| compound | theory | Al–H distance in the transition state, breaking bond [angstrom] | abs(ν$_{imag}$) at the TS, rigid slab [cm⁻¹] | Bader charge on the adsorbate in the transition state (net) [e] | ΔZPE‡ (forward) [eV] |
|---|---|---|---|---|---|
| surface decomposition of AlH(CH$_{3}$)$_{2}$* to Al(CH$_{3}$)$_{2}$* + H* on the Al termination of Ni$_{2}$Al$_{3}$(10$\bar{1}$1) | rev-vdW-DF2 | 2.76 | 86 | -1.32 | -0.04 |
| dissociation of adsorbed AlHCl2 into adsorbed AlCl2 and H on the Al/Ru-terminated RuAl(110) surface | rev-vdW-DF2 | 2.28 | 343 | 0.25 | -0.04 |